formula	space group	system	functional	calculated bandgap energy [eV]
rhombohedral In₃Ga₂P₃As₂	R3m, no. 160	pressurized to 3 GPa	BLYP	0.20